At the SevenNet-0 (machine-learned potential) level, LaTiTaO<sub>6</sub> [P-31c, no. 163] shows a formation energy per atom of -3.23 eV/atom. According to Stillinger-Weber (force field), CdHg2Zn2Se5 [R3m] has a mean atomic volume of 25.7 A^3/atom. According to HSE06, CsRbPtH<sub>4</sub> [I-4m2, no. 119] has a crystal density of 4.271 g/cm3, an average distance from each atom to its closest neighbor of 2.062 Å, a cell length a of 6.201 Å, a cell length c of 8.443 Å and a mean Pt-site bond distance (CN = 4) of 1.650 Å. According to WC, VCrO<sub>2</sub> [R-3m, no. 166] (magnetic ordering: 120° spiral) has a calculated E<sub>g</sub> of 0.00 eV. At the HSE06 level, Ba<sub>2</sub>La<sub>2</sub>ZnW<sub>2</sub>O<sub>12</sub> [R-3, no. 148] shows a cell length a of 5.699 Å, a cell length c of 27.52 Å, a crystal density of 7.579 g/cm3 and an average distance from each atom to its closest neighbor of 2.059 Å. According to rSCAN, Hf3Ge2 [P4/mbm] (-1.2% biaxial strain in the (001) plane) has an electronic DOS in a window of about ±0.2 eV centered on the Fermi energy of 0.593 states/eV per atom. According to r2SCAN+rVV10, Ti<sub>3</sub>MnPd<sub>4</sub> [P4/mmm, no. 123] (-2.4% biaxial strain parallel to (001), zero out-of-plane strain) has an electronic DOS in a window of about ±0.2 eV centered on the Fermi energy of 0.529 states/eV per atom. According to M05-2X, C6H6N2O2Te [P-1] has a calculated E<sub>g</sub> of 5.62 eV. At the r2SCAN level, anti-K2NiF4-type Ca<sub>4</sub>Bi<sub>2</sub>O (applied [001]–[100] shear of +2.4%) shows a hole effective mass m<sub>h</sub>* harmonically averaged over directions of 0.228 mₑ, an E(ε) − E(0) of 1.362 meV atom⁻¹ and a σ<sub>shear</sub> of 0.678 GPa. According to r2SCAN, GaLuO3 [Cmcm] has a hole effective mass m<sub>h</sub>* harmonically averaged over directions of 1.167 mₑ. At the TASK level, PdCo<sub>6</sub>Au<sub>2</sub>In<sub>3</sub> [P3m1, no. 156] shows an electronic DOS in a window of about ±0.4 eV centered on the Fermi energy of 0.669 states/eV per atom, a DOS spin polarization near E<sub>F</sub> of -65.26 % and a largest single-site spin moment (m<sub>max</sub>) of 2.160 Bohr magnetons. According to PBEsol, MnGaGe [P4/nmm] (+2% biaxial strain in the (001) plane, other dimensions held) has an electronic DOS in a window of about ±0.2 eV centered on the Fermi energy of 0.705 states/eV per atom, a DOS spin polarization near E<sub>F</sub> of -53.98 %, a largest single-site spin moment (m<sub>max</sub>) of 1.734 Bohr magnetons and a mean in-plane stress σ<sub>∥</sub> (positive = tensile) of 5.555 GPa. Experiment gives unstrained MnGaGe (Cu2Sb type, P4/nmm) an ordered moment of 1.66 μB (for Mn, M(I) site). At the PET-OMat-S (machine-learned potential) level, PbHg<sub>2</sub>STe<sub>2</sub> [Imm2, no. 44] shows a mean atomic volume of 36.7 A^3/atom. At the HSE06 level, NiCl<sub>2</sub> [P2<sub>1</sub>/c, no. 14] shows a calculated lowest direct band-gap energy E<sub>dir</sub> of 2.895 eV. Measurements on NiCl2 (R-3m) find a band gap of 4.7 eV. At the r2SCAN level, Cu3POSe3 [Cm] shows a mean atomic volume of 18.9 A^3/atom. At the HSEsol level, IrB [Cmcm, no. 63] ((010) plane strained biaxially by +1.5%) shows a calculated E<sub>g</sub> of 0.00 eV. At the r2SCAN level, C<sub>6</sub>H<sub>12</sub>N<sub>2</sub>O<sub>8</sub> [P-1, no. 2] (remark: doubtful: it includes the strain energy of another functional's geometry) shows a formation energy per atom of -0.76 eV/atom. According to PBEsol, LaNiAs [P6<sub>3</sub>/mmc, no. 194] (at the lattice parameters of LaNiSb) has an average distance from each atom to its closest neighbor of 2.771 Å and a mean As-site bond distance (CN = 3) of 2.522 Å. According to MACE-MPA-0 (machine-learned potential), PdAuIn2 [P-3m1] has a formation energy per atom of -0.36 eV/atom. According to MS-B86bl, Fe<sub>10</sub>CoNi [P-1, no. 2] has a calculated E<sub>g</sub> of 0.00 eV. At the G0W0+BSE level, BaZrO<sub>3</sub> [I4/mcm, no. 140] (applied [100]–[001] shear of +4.5%) shows an optical reflectance for 589 nm light of 14.48 % and an index of refraction at 589 nm of 2.228. According to PBEsol, K<sub>4</sub>CdAsP [R3m, no. 160] (at the lattice parameters of K<sub>4</sub>ZnAsP) has a hole effective mass m<sub>h</sub>* harmonically averaged over directions of 1.839 mₑ. At the PBEsol level, MnPt<sub>7</sub>Si<sub>2</sub> [I4/mmm, no. 139] (-2% uniaxial deformation along [001]) shows an electronic DOS in a window of about ±0.2 eV centered on the Fermi energy of 0.436 states/eV per atom, a DOS spin polarization near E<sub>F</sub> of 10.05 %, a largest single-site spin moment (m<sub>max</sub>) of 3.744 Bohr magnetons, an E(ε) − E(0) of 3.927 meV atom⁻¹ and a tension-positive uniaxial stress of -3.993 GPa. According to HSEsol, Ba2Mg4CoPt [Pm] has a calculated E<sub>g</sub> of 0.00 eV. At the BEEF-vdW level, Sc<sub>2</sub>TaCo<sub>2</sub> [Cmmm, no. 65] (remark: doubtful: it includes the strain energy of another functional's geometry) shows a formation energy per atom of -0.13 eV/atom. At the r2SCAN level, MgHg2ZnS4 [R3m] shows a m<sub>e</sub>* of 0.12 mₑ. According to r2SCAN, ScZrBi [I4/mmm, no. 139] has a formation energy per atom of -0.58 eV/atom. At the HSE06 level, ordered ZnSn<sub>0.75</sub>Si<sub>0.25</sub>P<sub>2</sub> [C2, no. 5] ((001) plane strained biaxially by +2.4%) shows a cell length a of 8.105 Å, a b lattice parameter of 11.39 Å, a cell length c of 7.822 Å, a crystal density of 4.110 g/cm3, an average distance from each atom to its closest neighbor of 2.387 Å and a shortest bond length from Sn to its first coordination sphere of 2.500 Å. At the PBEsol0 level, 4H-Ge [P63/mmc] (+4.5% shear strain between [0001] and [11-20]) shows a calculated E<sub>g</sub> of 0.92 eV. At the SevenNet-l3i5 (machine-learned potential) level, In2Ga2NAs3 [P3m1] shows a formation energy per atom of 0.00 eV/atom. At the PBEsol level, Nb<sub>8</sub>CuNi<sub>3</sub>In<sub>12</sub> [R-3m, no. 166] shows a mean atomic volume of 17.9 A^3/atom. According to PET-OMat-S (machine-learned potential), LaPtAuIn2 [P4/nmm] has a mean atomic volume of 23.9 A^3/atom.